Calculated properties

| Crystal | Case | Method | Remark | Result |
|---|---|---|---|---|
| an O vacancy near the interface of orthorhombic HfO2(100) on amorphous SiO2 | 1.8 Å into the orthorhombic HfO2 from interface 1, at a site bonded to 3 Hf | HSE06 | one site in one model; a metastable level; this method missed its lab check | optical charge transition level from -1 to -2 with respect to the VBM of orthorhombic-phase HfO2, positive upward 5.71 eV; lattice relaxation energy following the vertical -1 → -2 transition 0.93 eV; optical charge transition level from -2 to -1 with respect to the VBM of orthorhombic-phase HfO2, positive upward 3.82 eV; lattice relaxation energy following the vertical -2 → -1 transition 0.95 eV; total mass-weighted displacement, -1/-2 3.6 amu^½ Å |
| H atom in an interstitial position near the boundary between orthorhombic HfO2(100) and amorphous Al2O3 | 3.6 Å from interface 1 in a-Al2O3, bonded to 1 O for q = +1 and to 2 Al for q = -1 | HSE06 | one site in one model; a metastable level; this method missed its lab check; includes rebonding | optical charge transition level from 0 to -1 with respect to the VBM of orthorhombic-phase HfO2, positive upward 5.16 eV; lattice relaxation energy following the vertical 0 → -1 transition 2.77 eV; optical charge transition level from -1 to 0 with respect to the VBM of orthorhombic-phase HfO2, positive upward 0.41 eV; lattice relaxation energy following the vertical -1 → 0 transition 1.98 eV; total mass-weighted displacement, 0/-1 5.8 amu^½ Å |